Computed values

Formula	Case	Functional	Remark	Core-level W 4f7/2 binding energy (from the Fermi level, calibrated to one measured line) [eV]	Core-level W 4f7/2 binding-energy shift (relative to the substrate's own line) [eV]
bare W(110)	surface W atom (bonded to H and 10 W, and to C of the adsorbate; level with the adsorbate-free surface's top heavy atom; one of 4 alike) beside reacted InMe3 (split into CH3In (on W) and 2 × CH3 (on W)), coverage 0.88 per nm²	PBEsol ΔSCF on r²SCAN+rVV10 geometries	its lab check passed, but had no case like this; other products may be lower	31.25	-0.14